First-principles data

formula  symmetry  system  theory  remark  result
Ba2RuZnO6  Fm-3m  -  PBEsol+SOC  not the ground state  DOS near E_F (about ±0.2 eV) 0.522 states/eV per atom; maximum spin magnetic moment on a single atom 1.180 Bohr magnetons; maximum magnitude of the site-projected orbital moment 0.058 Bohr magnetons
Nb7Au  P4/mmm  at 4 GPa  optB88-vdW  -  DOS near E_F (about ±0.2 eV) 0.908 states/eV per atom